formula & space group & case & method & remark & result & expt. \\
\hline
chalcopyrite CuBSe2 & I-42d & -1.5% biaxial strain in the (001) plane & DFT-r2SCAN & - & median energy of the optical transitions 5.042 eV; energy relative to the unstrained cell 3.620 meV/atom; mean in-plane stress, positive in tension -2.264 GPa & - \\
AgSeO3 & P21/m & - & DFT-PBEsol & doubtful & mean electronic relative permittivity 8.217; long-wavelength refractive index (mean over directions) 2.866 & - \\
potassium actinium bismuth selenide K$_{2}$AcBiSe$_{4}$ & No. 10 & - & B3LYP & - & calculated band gap 2.75 eV & - \\
lithium silver chromium oxide LiAgCrO$_{4}$ & No. 82 & - & DFT-HSE06 & - & calculated band gap 3.21 eV & - \\
Cu$_{2}$HgSiS$_{3}$Se & No. 8 & - & DFT-PBEsol & - & calculated band gap 0.37 eV & - \\
iron aluminum nitride Fe$_{3}$AlN$_{4}$ & No. 160 & +2.4% isotropic strain within the (0001) plane & TPSS & - & magnetic moment 0.02 μB/atom & - \\
intermetallic Cu$_{3}$Co & No. 71 & - & MACE-MPA-0 (machine-learned potential) & - & volume 11.8 Å³/atom & - \\
ordered In$_{0.75}$Al$_{0.25}$P$_{0.5}$Sb$_{0.5}$ & No. 38 & uniaxially strained by +2% along [100] & DFT-r2SCAN & - & energy relative to the unstrained cell 2.793 meV/atom; uniaxial stress, positive in tension 1.557 GPa & - \\
intermetallic PdAl$_{8}$ & No. 139 & - & DFT-PBEsol & doubtful & density of states within about 0.2 eV of the Fermi level 0.411 states/eV per atom & - \\
gold tin antimonide AuSn$_{2}$Sb$_{3}$ & No. 8 & Cm ordering & r2SCAN+D3(BJ) & doubtful: it includes the strain energy of another functional's geometry & energy relative to the Cc order 17.11 meV/atom & - \\
SiSSe & No. 25 & - & HSE06+D3 & - & lattice constant a 3.401 Å; lattice constant b 3.507 Å; lattice constant c 5.958 Å; density 3.252 g/cm³; mean distance to the nearest neighbour 2.198 Å & SiSSe (phase not stated): density = 2.67 g/cm³ (orthorhombic, shock-synthesised, X-ray density) \\
hafnium molybdenum chromium nitride HfMo$_{2}$CrN$_{4}$ & No. 156 & - & DFT-PBEsol & - & density of states within about 0.2 eV of the Fermi level 0.436 states/eV per atom; spin polarisation near the Fermi level 23.93 %; largest spin moment on one atom 1.323 μB & - \\
intermetallic YPd$_{2}$ & No. 227 & - & DFT-r2SCAN & doubtful: two programs disagree under PBEsol & density of states within about 0.2 eV of the Fermi level 0.451 states/eV per atom & - \\
BaCaSbH & No. 186 & - & optB88-vdW & - & volume 32.4 Å³/atom & - \\
Sm$_{4}$SbSe$_{3}$ & No. 139 & -1% isotropic strain within the (001) plane & DFT-PBEsol & - & lattice constant a 6.006 Å; lattice constant c 12.11 Å; density 7.300 g/cm³; mean distance to the nearest neighbour 2.984 Å; shortest distance from Se to its first shell of neighbours 2.952 Å; longest distance from Se to its first shell of neighbours 3.028 Å & - \\
NbSn$_{2}$Se$_{2}$S$_{4}$ & No. 12 & -0.75% isotropic strain within the (001) plane & HSEsol & - & calculated band gap 0.00 eV & - \\
calcium bismuth oxide CaBi$_{2}$O$_{4}$ & No. 227 & - & DFT-PBEsol & - & density 7.155 g/cm³; mean distance to the nearest neighbour 2.309 Å; lattice constant a 9.897 Å; mean distance from the Bi site to its 6 nearest neighbours 2.402 Å & - \\
TiAl3-type Pd$_{3}$In & - & uniaxially strained by -1.5% along [100] & TASK & - & density of states within about 0.2 eV of the Fermi level 0.355 states/eV per atom; mean Fermi velocity 7.411 10⁵ m/s & - \\
bismuth sulfide Bi$_{2}$S$_{3}$ & No. 167 & - & DFT-r2SCAN & - & bulk modulus 50 GPa & Bi2S3 (Pnma): bulk modulus = 36.6 GPa \\
Co4AgNi & P-6m2 & - & MACE-MPA-0 (machine-learned potential) & - & formation energy 0.18 eV/atom & - \\
ordered PbMg$_{3}$Se$_{2}$Te$_{1.5}$S$_{0.5}$ & No. 42 & -2% isotropic strain within the (001) plane & MS0 & - & calculated smallest direct gap 1.690 eV & - \\
D022 VAl$_{3}$ & - & +1.2% shear deformation between [100] and [001] & r2SCAN-L & - & calculated band gap 0.00 eV & - \\
CoPdAu2Sn4 & C2/m & -2.4% biaxial strain in the (100) plane & DFT-PBEsol & - & volume 19.4 Å³/atom & - \\
intermetallic Mo$_{7}$Co$_{6}$ & No. 166 & uniaxially strained by +3% along [1-100] & DFT-r2SCAN & - & density of states within about 0.4 eV of the Fermi level 0.976 states/eV per atom; energy relative to the unstrained cell 10.31 meV/atom; uniaxial stress, positive in tension 8.741 GPa & - \\